Simulation summary

With DFT (PBE), we obtain for rock-salt BaS (Fm-3m) (+1.5% biaxial strain in the (111) plane, other dimensions held) an electron effective mass of 0.44 mₑ.
With DFT-LDA, we obtain for CsK3H4 (Pm-3m) an electron effective mass of 0.48 mₑ.
With DFT (PBE), we obtain for sphalerite ZnSe an electron effective mass of 0.09 mₑ. Measurements on it find an electron mass of 0.14 m_e (zincblende).
With rSCAN, we obtain for HfSiC2 (P3m1) (+1% uniaxial strain along [1-100]) an electron effective mass of 0.35 mₑ.